First-principles data

Q: What does r2SCAN on r2SCAN+rVV10 geometries give for a C atom (bonded to 2 H, N and C) of intact adsorbed HNEtMe on a-HfO₂ functionalized with OH at 6.7 groups/nm² (coverage 0.84 per nm²) (remark: one small patch, and a learned potential made the glass)?
A: The Bader charge of C (ground state) is 0.38 e, the Bader charge of C (with the core hole, counting its charge) is -0.77 e and the adsorbate's gain of Bader electrons with the core hole (which overstates the charge transfer) is 0.11.

Task: estimate the optB86b-vdW on r2SCAN geometries result for Cr(Mo) in MoP in P6̄m2 (remark: not checked against measurements).
Answer: solution energy (against bulk Cr and bulk Mo) 0.54 eV

Task: estimate the r2SCAN+rVV10 on rev-vdW-DF2 geometries result for an ordered monolayer of the aminosilane C15H33NSi (O-H* + R-SiMe2(NMe2) → O-SiMe2R* + HNMe2, R = undec-10-enyl) on 4H-SiC(0001), with one OH on each top Si atom (2.44 molecules per nm², 1 per cell) (remark: not checked against measurements; on the hexagonally stacked one of this polytype's two terraces).
Answer: reaction energy per molecule (from the uncoated surface and the gas, negative if favourable) -0.85 eV

Q: What does PBEsol + Landauer transport give for Ti at the Σ19 (331)[11̄0] symmetric-tilt GB of fcc Al (substituting for Al, 5.75 solute atoms per nm²) (remark: the same calculation in r2SCAN missed its lab check on pure metals' clean boundaries; may not be converged)?
A: The specific resistance added to the clean boundary's is 0.673 fΩ m², the specific resistance is 1.01 fΩ m², the mean electron reflection probability is 59.6 % and the Landauer conductance per area is 0.5889 ×10¹⁵ S/m².

Q: What does HSE06 on r2SCAN geometries give for BP in F-43m (in shear on (111) along [-1-12], other stresses relaxed) (remark: on a coarse k-mesh that may miss the band edges)?
A: The band gap (at r2SCAN's highest stress) is 0.00 eV.

Task: estimate the r2SCAN on HSE06 geometries result for Y(Zr) in zircon-type ZrSiO₄ (charge 0, spin 1/2, about C1 symmetry, nucleus: O with 1 Si at 1.64 Å and 2 Zr at 2.16 to 2.28 Å, 2.69 Å from the atom with the most spin) (remark: the defect's images may have set the spin's place; in a test radical the isotropic part was over 25% off the all-electron value).
Answer: isotropic ¹⁷O hyperfine coupling a -5.30 MHz and axial ¹⁷O hyperfine coupling b (A∥ = a + 2b) -2.98 MHz

Q: What does r2SCAN on r2SCAN+rVV10 geometries give for a surface O atom (bonded to W of the adsorbate; accepting an H bond from O; 2.6 Å above the adsorbate-free surface's top heavy atom) beside reacted WF6 (split into F5OW (with O from the slab, with no bond to the surface) and F (on Mg)) on hydroxylated MgO(111) surface with 13.1 bridging OH groups per nm² (coverage 1.09 per nm²) (remark: other products may be lower)?
A: The Bader charge of O (ground state) is -0.93 e and the Bader charge of O (with the core hole, counting its charge) is -0.58 e.

Task: estimate the r2SCAN on HSE06 geometries result for B on Al's site next to a vacancy of Al in wurtzite AlN in P63mc (charge -1, spin 1, about C1 symmetry, nucleus: Al with 4 N at 1.87 to 1.95 Å, 1.95 Å from the atom with the most spin).
Answer: net spin on the atom (in its Voronoi cell) 0.000 electrons